Simulation summary

Task: estimate the the study of a defect (r²SCAN, along one configuration coordinate) result for C on N's site in beta-Si3N4 (P63/m).
Answer: HR factor of the defect 8.9 and room-temperature linewidth of the acceptor emission band 0.663 eV

Q: What does the study of a defect (r²SCAN, along one configuration coordinate) give for substitutional phosphorus on the sulfur site in orthorhombic S3Sc2 (Fddd)?
A: The HR factor of the defect is 13.6 and the room-temperature linewidth of the acceptor emission band is 0.39 eV.

Task: estimate the r²SCAN+rVV10 result for substitutional antimony on the tellurium site in rhombohedral RbTe2Y (R-3m).
Answer: HR factor of the defect 18.2 and room-temperature linewidth of the acceptor emission band 0.31 eV

Task: estimate the the study of a defect (r²SCAN+rVV10, along one configuration coordinate) result for substitutional tin on the tellurium site in rhombohedral F30O6Te7 (R-3).
Answer: HR factor of the defect 23.8

Task: estimate the the study of a defect (r²SCAN+rVV10, along one configuration coordinate) result for substitutional phosphorus on the sulfur site in triclinic C5H7ON3S·3H2O (P-1).
Answer: HR factor of the defect 3.0 and room-temperature linewidth of the acceptor emission band 0.598 eV

Q: What does the study of a defect (r²SCAN, along one configuration coordinate) give for substitutional niobium on the tungsten site in monoclinic LaO8RbW2 (C2/m)?
A: The HR factor of the defect is 23.1 and the room-temperature linewidth of the acceptor emission band is 0.665 eV.

Q: What does the study of a defect (r²SCAN, along one configuration coordinate) give for N on O's site in BaGa(BO3)F2 (P63/m)?
A: The HR factor of the defect is 18.8 and the room-temperature linewidth of the acceptor emission band is 0.851 eV.

Task: estimate the the study of a defect (r²SCAN+rVV10, along one configuration coordinate) result for substitutional phosphorus on the sulfur site in realgar (As4S4) (P21/c).
Answer: HR factor of the defect 24.4 and room-temperature linewidth of the acceptor emission band 0.39 eV

Task: estimate the the study of a defect (r²SCAN, along one configuration coordinate) result for substitutional niobium on the molybdenum site in tetragonal LaMo2O8Rb (P4/nnc).
Answer: HR factor of the defect 21.0 and room-temperature linewidth of the acceptor emission band 0.642 eV

Task: estimate the the study of a defect (r²SCAN, along one configuration coordinate) result for substitutional aluminum on the titanium site in tetragonal BaO12Sr3Ti4 (I4mm).
Answer: HR factor of the defect 16.6 and room-temperature linewidth of the acceptor emission band 0.638 eV

Task: estimate the the study of a defect (r²SCAN, along one configuration coordinate) result for substitutional nitrogen on the oxygen site in orthorhombic O2Zr (Pca21).
Answer: HR factor of the defect 18.5 and room-temperature linewidth of the acceptor emission band 0.631 eV

Task: estimate the the study of a defect (r²SCAN+rVV10, along one configuration coordinate) result for substitutional germanium on the tellurium site in cubic HgMg3Te4 (P-43m).
Answer: HR factor of the defect 212.0

Q: What does the study of a defect (r²SCAN, along one configuration coordinate) give for substitutional zinc on the gallium site in orthorhombic GaO2Rb (Pbca)?
A: The HR factor of the defect is 11.4 and the room-temperature linewidth of the acceptor emission band is 0.567 eV.

Task: estimate the the study of a defect (r²SCAN, along one configuration coordinate) result for substitutional boron on the carbon site in 6H-CSi.
Answer: HR factor of the defect 3.7 and room-temperature linewidth of the acceptor emission band 0.42 eV

Q: What does the study of a defect (r²SCAN+rVV10, along one configuration coordinate) give for substitutional silicon on the vanadium site in monoclinic O5V2 (C2/m)?
A: The HR factor of the defect is 21.5 and the room-temperature linewidth of the acceptor emission band is 0.596 eV.

Q: What does the study of a defect (r²SCAN, along one configuration coordinate) give for substitutional nitrogen on the oxygen site in tetragonal FOY?
A: The HR factor of the defect is 28.7 and the room-temperature linewidth of the acceptor emission band is 0.734 eV.